Calculated properties

With HSE06, we obtain for Pt$_{\mathrm{Ge}}$ in diamond-cubic germanium (at the measured lattice, charge -1, spin 1/2, about Cs symmetry, nucleus: Pt with 4 Ge at 2.37 to 2.39 Å, part of the defect and with the most spin) (remark: sensitive to the k-mesh) a site spin magnetisation (Voronoi-cell integration) of 0.248 electrons, a spin-up minus spin-down p occupation in the atom's PAW sphere of 0.020 electrons and an integrated d spin density inside the atomic PAW sphere of 0.115 electrons.

Calculations on an O atom (neighbours Ga at 1.86 Å (which has 4 O), In at 2.06 Å (4 O), In at 2.18 Å (6 O)) in a-InGaZnO (In:Ga:Zn = 3:1:1) (non-defective cell, melt-quench realization 5, spectrum broadened by 1 eV, photon energies calibrated using the experimental ZnO peak) with r2SCAN with a full core hole (remark: such values missed their lab check; a learned potential made the glass) yield an onset energy of the oxygen K-edge NEXAFS spectrum at the 0.25 Mb level of 531.65 eV, a center of gravity of the O K-edge absorption from 528 to 548 eV of 538.21 eV, a X-ray absorption peak energy E$_{p}$ (O K edge, 1st of 2 peaks) of 535.2 eV and an E$_{peak}$ (O K-edge XAS, 2nd of 2 peaks) of 537.3 eV.

Calculations on subsurface interstitial F under the Ru(10-11) surface (1.5 F atoms/nm², most stable site up to 2.15 Å deep) with r2SCAN+rVV10 on rescaled rev-vdW-DF2 geometries (remark: the same calculation in rev-vdW-DF2 missed its lab check on pure metals) yield a ΔE$_{abs}$ = E(host + F) + ½ E(H$_{2}$, gas) − E(host) − E(HF, gas) of 5.98 eV and an energy relative to adsorbed F of 6.74 eV.

With r2SCAN, we obtain for Pt on Al's site in alpha-Al2O3 (space group R-3c) (net spin 1 μB at charge -2 and 0 μB at charge -3) (remark: one charge is never the lowest (negative U)) a configuration-coordinate difference ΔQ between the q = -2 and q = -3 equilibrium geometries of 4.27 amu^½ Å and a peak atomic displacement for the -2/-3 charge-state pair of 0.27 angstrom.

Calculations on the gas-phase oxidative addition of CH$_{3}$CH$_{2}$I to the rhodium complex Rh(hfac)(CO)$_{2}$, yielding Rh(C$_{2}$H$_{5}$)(hfac)I(CO)$_{2}$ (hfac: hexafluoroacetylacetonate) with ωB97M-V//ωB97X-D3(BJ) yield a κ$_{Eckart}$ (highest TS, 100 °C) of 1.1, a κ$_{Eckart}$ (highest TS, 200 °C) of 1.1, a κ$_{Eckart}$ (highest TS, 300 °C) of 1 and a κ$_{Eckart}$ (highest TS, 400 °C) of 1.

With LDA, we obtain for a bilayer of GaSe-type In2SSe (S-In-In-Se from the bottom) in AbbA BaaB stacking (stacking listed bottom to top, anions in uppercase) (remark: not checked against measurements) a VBM relative to the vacuum level above of -5.871 eV and a conduction band minimum relative to the top vacuum level of -4.644 eV.

Calculations on antipolar orthorhombic (Pbca) Hf0.5Zr0.5O2 with Eu on 6.25% of the cation sites and compensating vacancies on 1.56% of the O sites (stress-free, one quasi-random Hf15Zr15Eu2O63 cell) with HSE06 on r2SCAN+rVV10 geometries (remark: not checked against measurements) yield an energy referenced to the polar Pca21 structure of -5.7 meV per formula unit.

Calculations on the gas-phase ion-pair formation e⁻ + ZnMe(tBu) → ZnMe⁻ + tBu⁺ + e⁻ with CCSD(T)//ωB97X-D3(BJ) (remark: not checked against measurements) yield a thermochemical threshold at 0 K of 8.75 eV.